First-principles data

compound  system  functional  remark  result
amorphous HfO2 surface bearing 6.7 OH groups per nm²  reaction C5H9O2* + H2O → tBuCOOH + OH* at a full inhibitor layer of pivalic acid (bound by tBuCOOH + OH* → C5H9O2* + H2O; 3.3 per nm²), 1.19 nm² supercell  r²SCAN+rVV10  this method missed its lab check on layers' densities and losses; a higher saddle may lie on the way; one patch of a glass that a learned potential made  transition-state energy (relative to the separated reactants) 0.16 eV
methylated amorphous SiO2 with 2.8 × 10¹⁴ Si-CH3/cm² and 1.4 × 10¹⁴ OH/cm² (SiOCH model)  reaction [C9H17N2]* + Ru(tmm)(CO)3 → [C9H17N2]Ru(tmm)(CO)2* + CO (Ru(tmm)(CO)3 = tricarbonyl(trimethylenemethane)ruthenium) at a full inhibitor layer of 1,3-diisopropylimidazol-2-ylidene (bound by IiPr + H* → C9H17N2*; 0.7 per nm²), 1.45 nm² supercell  rev-vdW-DF2//r²SCAN+rVV10  not checked against measurements; a product has no bond to the surface, and might desorb; one patch of a glass that a learned potential made; the slab may have a lower form  reaction energy (from the separated reactants to the adsorbed products) 1.67 eV
amorphous WO3 with 4.1 OH per nm² (a model of tungsten's native oxide), carrying the product of O-H* + RuCpEt(CO)2 → O-Ru(C5H5)(CO)2* + C2H6  reaction Ru(C5H5)(CO)2* + H2 → RuH(CO)2* + CpH, 1.46 nm² cell  optB88-vdW//r²SCAN+rVV10  not checked against measurements; one patch of a glass that a learned potential made; other bonds change too; the precursor's own reaction is doubtful  reaction energy (from the separated reactants to the adsorbed products) 1.06 eV; desorption energy of the gaseous product 0.12 eV
clean Cu(111)  reaction C8H17S* + H2O → OctSH + OH* at a full inhibitor layer of 1-octanethiol (bound by OctSH → C8H17S* + ½ H2; 6.1 per nm²), 1.48 nm² supercell  r²SCAN+rVV10  -  Bader charge of the reacting S atom at the transition state -0.14 e; Bader charge of the reacting O atom at the transition state -1.18 e; Bader charge of the reacting H atom at the transition state 0.19 e
clean Ru(0001)  dicobalt hexacarbonyl tert-butylacetylene adsorbed on a full inhibitor layer of (dimethylamino)trimethylsilane (bound by SiMe3(NMe2) → SiC5H14N* + ½ H2; 1.9 per nm²), surface cell area 1.57 nm², p = 10 Pa  transition-state theory on rev-vdW-DF2//r²SCAN+rVV10  not checked against measurements; it binds more strongly between the inhibitors; with estimated vibrations  log10 of the equilibrium fractional coverage by the intact molecule, ignoring reactions (250 °C) -10.7
4H-SiC(0001), with one OH on each top Si atom  reaction O-H* + HfCp(NMe2)3 → O-Hf(NMe2)3* + CpH (HfCp(NMe2)3 = (cyclopentadienyl)tris(dimethylamido)hafnium), 0.98 nm² cell, gas at 10 Pa  transition-state theory on rev-vdW-DF2//r²SCAN+rVV10  this method missed its lab check on sticking probabilities; on the hexagonally stacked one of this polytype's two terraces; other bonds change too; the saddle may be that of another motion; with estimated vibrations  log10 of the net rate per site in s⁻¹, ignoring competing reactions (150 °C) -19.3; log10 of the net rate per site in s⁻¹, ignoring competing reactions (250 °C) -16.3; log10 of the net rate per site in s⁻¹, ignoring competing reactions (350 °C) -14.3; log10 of the net rate per site in s⁻¹, ignoring competing reactions (450 °C) -12.8
clean W(110)  reaction [C4H9S]* + HfI4 → I* + [C4H9S]HfI3 at a full inhibitor layer of butanethiol (bound by BuSH → C4H9S* + ½ H2; 6.1 per nm²), less one molecule per cell,, 1.48 nm² supercell  r²SCAN+rVV10  the reference layer relaxed to a lower form  reacting Hf-S distance at the transition state 2.87 Å; reacting Hf-I distance at the transition state 3.19 Å; reacting I-W distance at the transition state 2.95 Å
amorphous TiO2 with 4.1 OH per nm², carrying the product of O-H* + Mo(MeCp)(CO)2(NO) → O-Mo(CO)2(NO)* + MeCpH  reaction Mo(CO)2(NO)* + H2 → MoH(CO)2(NO)* + H* (with that H on an atom that held the fragment), surface cell area 1.46 nm², p = 10 Pa  transition-state theory on optB88-vdW//r²SCAN+rVV10  not checked against measurements; one patch of a glass that a learned potential made; the product can fall back, so it assumes a further step that takes 1 s; with estimated vibrations  log10 of the net rate per site in s⁻¹, ignoring competing reactions (150 °C) -9.8; log10 of the net rate per site in s⁻¹, ignoring competing reactions (250 °C) -9.9; log10 of the net rate per site in s⁻¹, ignoring competing reactions (350 °C) -10.0; log10 of the net rate per site in s⁻¹, ignoring competing reactions (450 °C) -10.1
silicon (100) surface, 2×1 dimer reconstruction, with one chlorine atom on each dimer atom  MoOCl4 adsorbed, surface cell area 1.18 nm², p = 10 Pa  transition-state theory on optB88-vdW//r²SCAN+rVV10  not checked against measurements  log10 of the equilibrium fractional coverage by the intact molecule, ignoring reactions (250 °C) -7.9
bare W-terminated (0001) surface of WC  reaction Ru(tmm)(CO)3 → C7H5O3Ru* + H* (by C-H scission; Ru(tmm)(CO)3 = tricarbonyl(trimethylenemethane)ruthenium), 0.88 nm² supercell  rev-vdW-DF2//r²SCAN+rVV10  r2SCAN+rVV10 missed its lab check on barriers  transition-state energy (relative to the separated reactants) -5.29 eV
amorphous Al2O3 surface bearing 7.2 OH groups per nm²  reaction Mo(CO)6 → Mo(CO)5* + CO at a full inhibitor layer of trimethoxy(phenyl)silane (bound by SiPh(OMe)3 + H* → SiC8H11O2* + CH4O; 1.8 per nm²), surface cell area 1.11 nm², p = 10 Pa  transition-state theory on optB88-vdW//r²SCAN+rVV10  not checked against measurements; one patch of a glass that a learned potential made; the slab has a lower form; with estimated vibrations  log10 of the net rate per site in s⁻¹, ignoring competing reactions (150 °C) -13.3; log10 of the net rate per site in s⁻¹, ignoring competing reactions (250 °C) -10.7; log10 of the net rate per site in s⁻¹, ignoring competing reactions (350 °C) -8.9
clean Mo(110)  AlCl3 adsorbed on a full inhibitor layer of (dimethylamino)trimethylsilane (bound by SiMe3(NMe2) → SiC5H14N* + ½ H2; 2.0 per nm²), less one molecule per cell,, 1.54 nm² supercell  optB88-vdW//r²SCAN+rVV10  not checked against measurements  molecular adsorption energy (negative if bound) -2.92 eV
amorphous Ta2O5 with 4.7 OH per nm², carrying the product of O-H* + Ru(acac)3 → O-Ru(acac)2* + Hacac  H2 adsorbed, 1.27 nm² supercell  r²SCAN+rVV10  one patch of a glass that a learned potential made; the slab has a lower form  change in the cell's dipole moment on adsorption (positive if its positive end points outward) -0.05 e Å; zero-point correction to the adsorption energy 0.17 eV; harmonic entropy of adsorption (250 °C, 1 bar) -119 J/(mol K)
Cu2O(100) bearing 5.6 bridging OH per nm², as a model of copper's native oxide, with the product of MoO2Br2 reacting at O-H* to give O-MoO2Br* and HBr  reaction MoO2Br* + H2 → MoHOBr(OH)*, 1.43 nm² supercell  optB88-vdW//r²SCAN+rVV10  not checked against measurements; a lower path may exist; the path was followed in a higher electronic state  activation barrier (from the adsorbed state) 1.59 eV; transition-state energy (relative to the separated reactants) 1.47 eV
clean CoSi2(111) surface with Si-Co-Si trilayer termination  reaction Mo(CO)6 → Mo(CO)5* + CO*, 1.10 nm² supercell  r²SCAN+rVV10  this method missed its lab check on barriers; a higher saddle may lie on the way; a lower, reacted state exists; includes a rearrangement of the surface; other bonds change too; the adsorbed molecule has a nearly broken bond  activation barrier (from the adsorbed state) 0.19 eV
hydroxylated monoclinic ZrO2(-111), with 4.5 bridging OH per nm², carrying the product of O-H* + Mo(NMe2)4 → O-Mo(NMe2)3* + HNMe2  reaction Mo(NMe2)3* + H2 → MoH(NMe2)2* + HNMe2 (with further changes of bonds), 1.33 nm² supercell  ωB97M-V//r²SCAN+rVV10  not checked against measurements; a structure isn't fully relaxed; the precursor's own reaction is doubtful  reaction energy (from the separated reactants to the adsorbed products) 0.00 eV
amorphous Si3N4 with surface densities of 4.3 NH2 and 4.3 NH per nm²  reaction N-H* + Hf(NMe2)4 → N-Hf(NMe2)3* + HNMe2 (Hf(NMe2)4 = tetrakis(dimethylamido)hafnium) at a full inhibitor layer of phenol (bound by phenol → C6H5O* + H*; 1.7 per nm²), 1.16 nm² supercell  rev-vdW-DF2//r²SCAN+rVV10  not checked against measurements; its edge-sharing tetrahedra may be unusually reactive; one patch of a glass that a learned potential made; the slab has a lower form  transition-state energy (relative to the separated reactants) -0.04 eV; activation barrier (from the adsorbed state) 0.95 eV; shift of the transition-state energy by the inhibitor (inhibited less uninhibited surface, each at its best site) 0.59 eV; reaction energy (from the separated reactants to the adsorbed products) -0.55 eV; reaction energy (from the separated reactants to the separated products) -0.65 eV
clean TiN (100) facet  reaction Ru(acac)2(CO)2 → C12H13O6Ru* + H* (by C-H scission, with the H going to the surface's N; Ru(acac)2(CO)2 = bis(acetylacetonato)dicarbonylruthenium) at a full inhibitor layer of butanethiol (bound by BuSH → C4H9S* + ½ H2; 5.6 per nm²), surface cell area 1.78 nm², p = 10 Pa  transition-state theory on rev-vdW-DF2//r²SCAN+rVV10  not checked against measurements; from a constrained structure, not a true saddle; the inhibitors move aside, over an unknown barrier; the reference layer relaxed to a lower form; with estimated vibrations  Arrhenius activation energy of the reaction from the adsorbed state (250 °C) 5.36 eV; log10 of the rate constant of the reaction from the adsorbed state in s⁻¹ (250 °C) -42.0; log10 of the reaction probability per collision (250 °C) -57.9
disordered RuO2 layer on Ru(0001), with 3.8 OH per nm² (a model of ruthenium's native oxide)  HfCl4 adsorbed on a full inhibitor layer of butanethiol (bound by BuSH + OH* → C4H9S* + H2O; 3.8 per nm²), 1.57 nm² cell  rev-vdW-DF2//r²SCAN+rVV10  not checked against measurements; includes a rearrangement of the surface; its electronic state is in doubt; one patch of a glass that a learned potential made  molecular adsorption energy (negative if bound) -1.07 eV
wurtzite CoO(0001) with 5.7 bridging OH per nm² (a model of native cobalt oxide)  reaction Ru(PhEt)(Et-chd) → C16H21Ru* + H* (by C-H scission, and then H2O leaves to the gas, taking the surface's OH with it; Ru(PhEt)(Et-chd) = (1-ethyl-1,4-cyclohexadiene)(ethylbenzene)ruthenium), 1.40 nm² supercell  optB88-vdW//r²SCAN+rVV10  r2SCAN+rVV10 missed its lab check on barriers; a lower path may exist; this method nearly closes the oxide's gap  transition-state energy (relative to the separated reactants) 0.21 eV
hydroxylated hexagonal La2O3(0001), with 10.0 OH per nm²  reaction [C4H9S]* + HfCl4 → Cl* + [C4H9S]HfCl3 at a full inhibitor layer of butanethiol (bound by BuSH + OH* → C4H9S* + H2O; 5.8 per nm²), less one molecule per cell,, 1.20 nm² cell  ωB97M-V//r²SCAN+rVV10  not checked against measurements; from a constrained structure, not a true saddle; other bonds change too; the slab has a lower form; the surface has many forms, and lower ones may exist; the true top may be higher  transition-state energy (relative to the separated reactants) 0.14 eV; activation barrier (from the adsorbed state) 0.80 eV
germanium (100) surface, 2×1 dimer reconstruction, with one hydrogen atom on each dimer atom  reaction Ge-H* + SiHCl3 → Ge-SiHCl2* + HCl, surface cell area 1.28 nm², p = 10 Pa  transition-state theory on rev-vdW-DF2//r²SCAN+rVV10  this method missed its lab check on sticking probabilities; with estimated vibrations  log10 of the net rate per site in s⁻¹, ignoring competing reactions (150 °C) -15.1; log10 of the net rate per site in s⁻¹, ignoring competing reactions (250 °C) -12.2; log10 of the net rate per site in s⁻¹, ignoring competing reactions (350 °C) -10.1; log10 of the net rate per site in s⁻¹, ignoring competing reactions (450 °C) -8.6